DFT results

## ScPd$_{8}$Bi$_{2}$ (C2/m)
r2SCAN results
color coordinate L*: 80
a*: 2
b* value: 2
chroma C*: 2

## MgV$_{2}$Rh$_{9}$ (P4/mmm)
r2SCAN results
color coordinate L*: 90
a*: -1
b* value: 1
chroma C*: 2

## La$_{3}$Pd$_{4}$Al$_{2}$ (C2/m)
r2SCAN results
color coordinate L*: 77
a*: 3
b* value: 10
chroma C*: 10

## ordered Hf$_{0.5}$Zr$_{0.5}$Ag$_{2}$ (P4/mmm)
r2SCAN results
color coordinate L*: 79
a*: -1
b* value: 4
chroma C*: 4